Calculated properties

## K2MgPbTe4 (#121)
HSE06 results
crystal density: 4.810 g/cc
average distance from each atom to its closest neighbor: 3.060 Å
cell length a: 8.760 Å
c-axis lattice parameter: 7.378 Å
mean Pb-site bond distance (CN = 4): 2.850 Å

## AuCu4In (#216)
r2SCAN results
crystal density: 11.17 g/cc
average distance from each atom to its closest neighbor: 2.600 Å
cell length a: 6.957 Å
mean Au-site bond distance (CN = 16): 2.916 Å

## Ag9Li (#123)
r2SCAN results
crystal density: 9.539 g/cc
average distance from each atom to its closest neighbor: 2.855 Å
cell length a: 2.877 Å
c-axis lattice parameter: 20.57 Å
mean Li-site bond distance (CN = 12): 2.829 Å

## BaCu2Te2 (#139)
HSE06 results
crystal density: 6.624 g/cc
average distance from each atom to its closest neighbor: 2.862 Å
cell length a: 4.292 Å
c-axis lattice parameter: 14.14 Å
mean Cu-site bond distance (CN = 8): 2.856 Å

## Sc2Ga2AlAs5 (#119)
r2SCAN results
crystal density: 4.186 g/cc
average distance from each atom to its closest neighbor: 2.506 Å
cell length a: 4.087 Å
c-axis lattice parameter: 29.97 Å
mean Sc-site bond distance (CN = 4): 2.624 Å

## Lu2GeMoO8 (#82)
HSE06 results
crystal density: 7.772 g/cc
average distance from each atom to its closest neighbor: 1.859 Å
cell length a: 5.035 Å
c-axis lattice parameter: 10.90 Å
mean Lu-site bond distance (CN = 8): 2.320 Å

## La3SnO (#221), +1.6% equibiaxial strain in (001)
r2SCAN results
crystal density: 6.921 g/cc
average distance from each atom to its closest neighbor: 2.747 Å
smallest first-neighbour distance of lanthanum: 2.502 Å
longest La bond length in the first coordination shell: 2.571 Å
relative change in the (001) interplanar spacing: -1.115 %

## Mo6PtIr (#200)
PBEsol results
crystal density: 13.19 g/cc
average distance from each atom to its closest neighbor: 2.540 Å
cell length a: 4.949 Å
mean Ir-site bond distance (CN = 12): 2.764 Å

## CaZnOTe (#186)
r2SCAN results
crystal density: 4.806 g/cc
average distance from each atom to its closest neighbor: 2.202 Å
cell length a: 4.047 Å
c-axis lattice parameter: 12.14 Å
mean Ca-site bond distance (CN = 3): 2.383 Å

## PbSiGe2 (#12)
r2SCAN results
crystal density: 6.057 g/cc
average distance from each atom to its closest neighbor: 2.484 Å
cell length a: 13.98 Å
b-axis lattice constant: 4.146 Å
c-axis lattice parameter: 7.300 Å
conventional unit cell angle β: 99.51 °

## Mo3TiC4 (Cmmm)
PBEsol results
crystal density: 7.929 g/cc
average distance from each atom to its closest neighbor: 2.150 Å
cell length a: 6.108 Å
b-axis lattice constant: 8.626 Å
c-axis lattice parameter: 3.051 Å
mean Mo-site bond distance (CN = 6): 2.163 Å

## Ir2Al3 (#164)
r2SCAN results
crystal density: 9.978 g/cc
average distance from each atom to its closest neighbor: 2.496 Å
cell length a: 4.180 Å
c-axis lattice parameter: 5.119 Å
mean Ir-site bond distance (CN = 11): 2.664 Å

## MgYZn4 (Immm)
r2SCAN results
crystal density: 5.597 g/cc
average distance from each atom to its closest neighbor: 2.678 Å
cell length a: 4.422 Å
b-axis lattice constant: 6.675 Å
c-axis lattice parameter: 7.533 Å
mean Mg-site bond distance (CN = 12): 3.036 Å

## ZnPbO3 (R32)
r2SCAN results
crystal density: 8.631 g/cc
average distance from each atom to its closest neighbor: 2.089 Å
cell length a: 5.415 Å
c-axis lattice parameter: 14.57 Å
mean Pb-site bond distance (CN = 6): 2.196 Å

## Ba2AgO2F (R-3m)
r2SCAN results
crystal density: 5.315 g/cc
average distance from each atom to its closest neighbor: 2.348 Å
cell length a: 4.186 Å
c-axis lattice parameter: 26.78 Å
mean Ag-site bond distance (CN = 2): 2.027 Å

## SrCdC2N4 (#10)
r2SCAN results
crystal density: 3.856 g/cc
average distance from each atom to its closest neighbor: 1.540 Å
average distance from Cd to its 6 nearest neighbors: 2.425 Å
average distance from Sr to its 6 nearest neighbors: 2.580 Å

## LaRuGe2 (#166)
r2SCAN results
crystal density: 7.812 g/cc
average distance from each atom to its closest neighbor: 2.682 Å
cell length a: 4.211 Å
c-axis lattice parameter: 15.99 Å
mean Ru-site bond distance (CN = 6): 2.544 Å

## K2LiSb (F-43m)
HSE06 results
crystal density: 2.810 g/cc
average distance from each atom to its closest neighbor: 3.411 Å
cell length a: 7.878 Å
mean K-site bond distance (CN = 8): 3.411 Å

## HgAlSbTe (#160)
r2SCAN results
crystal density: 6.155 g/cc
average distance from each atom to its closest neighbor: 2.680 Å
cell length a: 4.477 Å
c-axis lattice parameter: 22.24 Å
mean Hg-site bond distance (CN = 4): 2.835 Å

## In4GaN4Sb (#160)
r2SCAN results
crystal density: 6.506 g/cc
average distance from each atom to its closest neighbor: 2.158 Å
cell length a: 3.405 Å
c-axis lattice parameter: 53.91 Å
mean N-site bond distance (CN = 4): 2.108 Å

## Hf2CTe (#166)
r2SCAN results
crystal density: 11.57 g/cc
average distance from each atom to its closest neighbor: 2.491 Å
cell length a: 3.531 Å
c-axis lattice parameter: 19.80 Å
mean Te-site bond distance (CN = 6): 2.980 Å

## Be3MgCd2Se6 (#5)
r2SCAN results
crystal density: 4.691 g/cc
average distance from each atom to its closest neighbor: 2.363 Å
cell length a: 12.89 Å
b-axis lattice constant: 5.509 Å
c-axis lattice parameter: 8.024 Å
conventional unit cell angle β: 111.3 °

## tin (Sn) (#63)
r2SCAN results
crystal density: 5.173 g/cc
average distance from each atom to its closest neighbor: 2.828 Å
cell length a: 4.640 Å
b-axis lattice constant: 12.90 Å
c-axis lattice parameter: 15.27 Å
mean Sn-site bond distance (CN = 4): 2.848 Å
measured: Sn (white tin (β, body-centred tetragonal), I41/amd): density 7.3 g/cm³

## RuCuGa2 (#123)
r2SCAN results
crystal density: 9.462 g/cc
average distance from each atom to its closest neighbor: 2.588 Å
cell length a: 4.187 Å
c-axis lattice parameter: 3.043 Å
mean Cu-site bond distance (CN = 8): 2.588 Å

## Si6GeCSn4 (#5)
r2SCAN results
crystal density: 4.436 g/cc
average distance from each atom to its closest neighbor: 2.304 Å
cell length a: 5.651 Å
b-axis lattice constant: 17.08 Å
c-axis lattice parameter: 5.649 Å
conventional unit cell angle β: 90.30 °

## MgRh2B2 (I4/mmm)
r2SCAN results
crystal density: 7.208 g/cc
average distance from each atom to its closest neighbor: 2.173 Å
cell length a: 3.783 Å
c-axis lattice parameter: 8.106 Å
mean Rh-site bond distance (CN = 4): 2.187 Å

## BaCaPbBi (#47)
r2SCAN results
crystal density: 7.085 g/cc
average distance from each atom to its closest neighbor: 3.600 Å
cell length a: 4.752 Å
b-axis lattice constant: 5.411 Å
c-axis lattice parameter: 5.411 Å
mean Pb-site bond distance (CN = 12): 3.676 Å

## BeMg3Te3S (#8)
r2SCAN results
crystal density: 3.698 g/cc
average distance from each atom to its closest neighbor: 2.468 Å
cell length a: 14.32 Å
b-axis lattice constant: 4.251 Å
c-axis lattice parameter: 7.439 Å
conventional unit cell angle β: 99.79 °

## TaSiP2 (#38)
PBEsol results
crystal density: 7.341 g/cc
average distance from each atom to its closest neighbor: 2.379 Å
cell length a: 3.412 Å
b-axis lattice constant: 3.373 Å
c-axis lattice parameter: 10.65 Å
mean Ta-site bond distance (CN = 9): 2.692 Å

## Ti4NiPd (#123)
r2SCAN results
crystal density: 6.496 g/cc
average distance from each atom to its closest neighbor: 2.673 Å
cell length a: 3.037 Å
c-axis lattice parameter: 9.883 Å
mean Pd-site bond distance (CN = 12): 2.833 Å

## FeCo2Zn (#225)
r2SCAN results
crystal density: 8.718 g/cc
average distance from each atom to its closest neighbor: 2.455 Å
cell length a: 5.669 Å
mean Fe-site bond distance (CN = 8): 2.455 Å

## Si4SeS5O2 (#1)
r2SCAN results
crystal density: 2.514 g/cc
average distance from each atom to its closest neighbor: 1.893 Å
cell length a: 5.740 Å
b-axis lattice constant: 5.793 Å
c-axis lattice parameter: 9.167 Å
average distance from S to its 2 nearest neighbors: 2.132 Å